Simulation summary

crystal  space group  system  method  remark  maximum zone-center phonon frequency (no LO-TO splitting) [cm^-1]
GaMgRu  Pmmm  -  HISS  without LO-TO splitting  313
AsGa2In2Sb3  P3m1  +3% biaxial strain in (0001), no Poisson relaxation  DFT-PBEsol  without LO-TO splitting  201
CsS2V  C2/c  uniaxial strain ∥ [010]: -1%  DFT-PBEsol  without LO-TO splitting  470
Al3AsBi3Ga  P3m1  in the unit cell of GaAl3AsSb3  DFT (r2SCAN)  without LO-TO splitting  371